DFT results

Compound & Case & Functional & Average nearest-neighbor distance ⟨d$_{NN}$⟩ [Å] & Thickness t measured between outermost atomic centres [Å] & Cell length a [Å] & Mean distance between the tellurium site and the 3 closest atoms [Å] \\
\hline
tungsten telluride & sheet & DFT (PBE) & 2.744 & 3.632 & 3.563 & 2.744 \\